Calculated properties

## Zr3GeC in Cmcm, (001) surface
DFT (r2SCAN) results
γ_surf: 2.14 J/m^2

## orthorhombic Ag₂In₂Sr in Pnma, (013) surface
DFT (r2SCAN) results
γ_surf: 0.74 J/m^2

## orthorhombic CdHg₂STe₂ in Cmc2₁, (310) surface
DFT (r2SCAN) results
γ_surf: 0.18 J/m^2

## LiHf3N4 in I4/mmm, (001) surface
DFT (r2SCAN) results
γ_surf: 1.48 J/m^2

## monoclinic BN₂Zr₄ in C2/m, (201̄) surface
DFT (r2SCAN) results
γ_surf: 1.96 J/m^2

## tetragonal In₂S₂Se in I4₁md, (100) surface
DFT (r2SCAN) results
γ_surf: 0.48 J/m^2

## CaPd2Al3 in P6/mmm, (20-21) surface
DFT (r2SCAN) results
γ_surf: 1.29 J/m^2

## triclinic AsCdGePSn in P1, (012̄) surface
r2SCAN+rVV10 results
γ_surf: 0.65 J/m^2

## orthorhombic CeRhRu in Imma, (001) surface
DFT (r2SCAN) results
γ_surf: 1.40 J/m^2

## orthorhombic Cu₂K₂Te₅ in Cmcm, (111) surface
DFT (r2SCAN) results
γ_surf: 0.25 J/m^2

## orthorhombic CaCuSe₃Y in Cmcm, (130) surface
DFT (r2SCAN) results
γ_surf: 0.52 J/m^2

## orthorhombic NdSbSe in Pnma, (011) surface
DFT (r2SCAN) results
γ_surf: 0.69 J/m^2

## α-C₂Th, (111) surface
r2SCAN+rVV10 results
γ_surf: 1.34 J/m^2

## tetragonal InLa₂Te in P4/mmm, (102) surface
DFT (r2SCAN) results
γ_surf: 0.62 J/m^2

## HoGa31O48 in P1, (01-2) surface
DFT (r2SCAN) results
γ_surf: 1.30 J/m^2

## orthorhombic GeSiY in Cmcm, (111) surface
DFT (r2SCAN) results
γ_surf: 0.78 J/m^2